Calculated properties

Task: estimate the PBEsol result for a neutral Sn-site vacancy (next to 1 Ge and 3 Sn) in ordered Sn0.5Ge0.25Si0.25 (space group No. 186) (vs. pure elements, 32 atoms/cell).
Answer: formation enthalpy 0.4 eV

Task: estimate the PBEsol result for a (100)-oriented PdAuAgIn surface (space group No. 119) (6.2 Å thin film).
Answer: work function 4.6 eV

Q: What does PET-MAD-S 1.6 (machine-learned potential) give for PdAu3Cu2Sn8 (space group No. 6)?
A: The Voigt–Reuss–Hill shear modulus is 24.11 GPa, the modulus of elasticity (Hill average) is 65.71 GPa, the highest zone-center phonon frequency of the computed cell is 201.3 1/cm, the mixing enthalpy with respect to R-3m Pd2CuSn4 and R-3m Au2CuSn4 is -2.323 meV atom⁻¹, the νH is 0.362 and the longitudinal acoustic velocity (polycrystalline average) is 3.436 km/s.

Task: estimate the HSE06 result for a thin (100)-oriented layer of Mg2TaN3 (t_film ≈ 10 Å, surface ∥ parent {11-20}_hex, Zn replacing the outermost Mg).
Answer: calculated minimum direct band gap 3.905 eV

Q: What does EAM (force field) give for ZrPd2Cu (space group Pmmn)?
A: The bulk modulus is 157 GPa.

Q: What does rVV10 give for a Bi substitutional on Te in AuTeH (space group No. 2) (1 out of 12)?
A: The average bond length at the dopant site (3 nearest neighbors) is 2.803 Å and the per-atom volume change ΔV/V0 is 0.703 %.

Q: What does LDA give for a neutral Ga-site vacancy (site 1 of 5) in Ga5AlP5As (space group No. 156) (48-site supercell) (remark: doubtful: the moment doesn't fit the electron count, so bands are partly filled on this k-mesh)?
A: The calculated largest energy gap near the Fermi level is 0.836 eV and the calculated HOMO-LUMO gap is 0.000 eV.

Q: What does BLYP give for the (001) surface of RhCo (space group I41/amd) (12.9 Å film)?
A: The work function is 4.3 eV.